Simulation summary

Crystal	Case	Method	Remark	Result
isolated neutral V–Zr atom pair	Φ = V/VC, with VC the bare-nucleus Coulomb repulsion, lowest electronic state found	scalar-relativistic r2SCAN	not checked against measurements	V(r)/[Z₁Z₂e²/(4πε₀r)] at a separation of 0.25 Å 0.180; V(r)/[Z₁Z₂e²/(4πε₀r)] at a separation of 0.3 Å 0.144; V(r)/[Z₁Z₂e²/(4πε₀r)] at a separation of 0.35 Å 0.113; V(r)/[Z₁Z₂e²/(4πε₀r)] at a separation of 0.4 Å 0.0891; V(r)/[Z₁Z₂e²/(4πε₀r)] at a separation of 0.45 Å 0.0718; V(r)/[Z₁Z₂e²/(4πε₀r)] at a separation of 0.5 Å 0.0587
alpha-Al2O3	Se(O) center, total magnetization (μB): 0 for q = +6, 1 for q = +5	r²SCAN	it has rearranged away from the named sites; an unsure charge correction; one charge would lose its carrier to a band	generalised configuration coordinate offset ΔQ between the +6 and +5 charge states 2.92 amu^½ Å; max. atomic displacement, +6/+5 0.35 Å
single Au atom on freestanding pristine monolayer HfS2 in the 1T phase	adatom binding site, substrate supercell of 48 atoms	HSE06+rVV10 on r2SCAN+rVV10 geometries	the spin state depends on the k-mesh	HOMO energy relative to the vacuum level on the atom's side -5.07 eV; ε_LUMO relative to E_vac on the atom's side -4.77 eV
dissociation of rearranged NiOBr⁺ into NiBr and O⁺ in the gas phase	-	ωB97M-V//ωB97X-D3(BJ)	not checked against measurements; the double hybrid and the other functionals disagree	dissociation energy D_0 7.11 eV
dissociation of adsorbed CH3NCH2 into adsorbed CH2NCH2 and H on Mo/N-terminated β-Mo2N(001)	-	r2SCAN+rVV10//rev-vdW-DF2	the same calculation in rev-vdW-DF2 missed its lab check	forward barrier Ea,fwd, referenced to the adsorbed reactant 0.64 eV; transition-state energy relative to the gas-phase reactant -2.03 eV
gas-phase dissociative electron attachment e⁻ + AlMe2(NSi2H6) → AlMe2 + NSi2H6⁻	-	CCSD(T)//ωB97X-D3(BJ)	not checked against measurements	thermochemical threshold at 0 K 2.02 eV
the reaction CHOH* → HCO* + H* on Ru/Si-terminated CsCl-type RuSi(110)	-	harmonic transition-state theory on r2SCAN+rVV10//rev-vdW-DF2	the same calculation in rev-vdW-DF2 missed its lab check on barriers	decadic logarithm of the forward rate coefficient in s⁻¹ at 200 °C 7.6; decadic logarithm of the forward rate coefficient in s⁻¹ at 300 °C 8.5; decadic logarithm of the forward rate coefficient in s⁻¹ at 400 °C 9.2; log10 of the reverse rate constant in s⁻¹ at 300 °C, per site at unit coverages 6.1
Rh in place of one Al atom 2.2 Å below the Al/Ir-terminated IrAl(110) surface	-	RPBE on rescaled rev-vdW-DF2 geometries	the same calculation in rev-vdW-DF2 missed its lab check on pure metals	Rh_Al defect formation energy with chemical potentials from solid Rh and solid Al 2.94 eV; segregation energy ΔE_seg referenced to a like site 4.4 Å beneath the surface (negative values favour this site) -0.35 eV